Computed values

When orthorhombic intermetallic TiAlMoNi [Cmm2] is calculated with hybrid DFT (HSE06) (remark: doubtful: the cell and its end members may not have kept one structure), the energy of mixing from Ti2MoNi and Al2MoNi in the P4/mmm structure is 7.463 meV/atom.